Computed values

Lu2MoO6 [C2/c] by r²SCAN → bulk elastic modulus 138 GPa
K4MnO4 [P-1] by r²SCAN (remark: the magnetic order is undecided) → net spin moment 0.00 μB/atom
CdZn3S4 [P-43m] by ensemble Monte Carlo (on r2SCAN's valleys corrected by HSE06) → electron v_avg from x = 0 to 50 nm under an applied field of 100 kV/cm 2.14 10⁷ cm/s, electron drift velocity at 100 kV/cm 1.62 10⁷ cm/s
Cd11In [I41/amd] by r²SCAN → formation energy from the elements 0.04 eV per atom
scheelite-type ScVO4 [I41/a] by r²SCAN → high-frequency dielectric constant ε∞ (r2SCAN) 5.53
Mg2CdTe3 [Cc] by Boltzmann equation in r2SCAN+rVV10 → lattice thermal conductivity anisotropy κ_max/κ_min at 300 K (dispersion-corrected r2SCAN) 1.13, lowest directional κL at 300 K (r2SCAN+vdW) 4.28 W/m-K, mode-averaged phonon linewidth normalized by frequency at 300 K in r2SCAN with van der Waals corrections 1.2 %, isotropic average of the lattice thermal conductivity tensor at 300 K (Boltzmann transport, r2SCAN meta-GGA) 4.48 W/m-K
Ca3Mg2Zn9 [Immm] by r²SCAN → calculated bandgap energy 0.00 eV
BaSmAl4 [F-43m] by linear response in PBEsol → electron-phonon coupling constant λ 0.49